Calculated properties

Crystal, Symmetry, Method, Result
NiTe, R3m, r2SCAN meta-GGA, absorption of a small sphere in water (400 to 700 nm) 21 μm²/μm³; absorption of a small sphere in water (700 to 1350 nm) 4.6 μm²/μm³
BiScCa, P4/nmm, r2SCAN+rVV10, mean Bader charge (Ca) 1.34 e; mean Bader charge (Sc) 0.81 e; mean Bader charge (Bi) -2.14 e
CdGa2Cl4, Pbam, r2SCAN+rVV10, volume 26.6 Å³/atom
CrPm6Si2S14, P1, r2SCAN meta-GGA, mean Bader basin volume (Pm) 18.1 Å³; mean Bader basin volume (Cr) 11.3 Å³; mean Bader basin volume (Si) 5.3 Å³; mean Bader basin volume (S) 26.8 Å³